With LDA, we obtain for monoclinic Cd2ZnMgS3Se (Cm) (remark: doubtful: it includes the strain energy of another functional's geometry) a MgCd3S3Se–MgZn3S3Se mixing energy (Cm endmembers as reference) of 0.388 meV/atom.